First-principles data

| Compound | Case | Functional | Remark | Electrostatic potential step at ne = 3×10¹³ cm⁻² [mV] |
|---|---|---|---|---|
| 3L WS2 (AbA CaC AbA) | sites lettered from the bottom, anions in capitals, doped by two symmetric gates, carriers at 300 K, atoms held fixed, steps are vacuum above minus below, each extrapolated to the plane midway between the outermost atoms | r²SCAN+rVV10 | this method missed its lab check | 0.0 |
| AbA-BcB-CaC-AbA stacked 4-layer MoS2 | sites lettered from the bottom, anions in capitals, doped by two symmetric gates, carriers at 300 K, atoms held fixed, steps are vacuum above minus below, each extrapolated to the plane midway between the outermost atoms | r²SCAN+rVV10 | this method missed its lab check | -21.2 |